DFT results

## tetragonal Ni$_{2}$CoAl$_{4}$ [P4/mmm, no. 123]
DFT (PBEsol) results
lowest zone-center optical phonon frequency (negative if imaginary): 171.2 cm^-1

## RuCo3Ni3 [R3m]
DFT (PBEsol) results
V/N: 11 Å³/atom

## RbY2TlSe4 [P-6m2], +2% biaxial strain in the (11-20) plane
r2SCANh results
computed E$_{g}$: 2.7 eV

## monoclinic Pt$_{2}$NiAg$_{3}$ [C2/m, no. 12]
r2SCAN+rVV10 results
formation enthalpy: 0.0 eV per atom

## orthorhombic dichromium boride, +2.4% biaxial strain in the (001) plane
HSEsol results
electronic density of states near the Fermi level (within about 0.4 eV): 0.499 states/eV per atom

## tetragonal Au$_{4}$CuBi$_{4}$ [I$\bar{4}$2m, no. 121], at 4 GPa
r2SCAN+D3(BJ)+SOC results
computed E$_{g}$: 0.0 eV

## tetragonal Sr$_{2}$Pt$_{3}$AuGa$_{4}$ [P$\bar{4}$m2, no. 115], +2% biaxial strain in the (001) plane
r2SCAN meta-GGA results
V/N: 20 Å³/atom

## rhombohedral Ba$_{3}$NiO$_{4}$ [R$\bar{3}$c, no. 167], +1% uniaxial strain along [0001]
r2SCAN meta-GGA results
V/N: 19 Å³/atom